DFT results

According to DFT (r2SCAN), the (131) face of FeSiB (Cmcm) (remark: on (131), N next to Si, H to Fe and Si) has an E$_{ads}$(dissociated NH$_{3}$, adjacent fragments, r2SCAN) of -0.99 eV.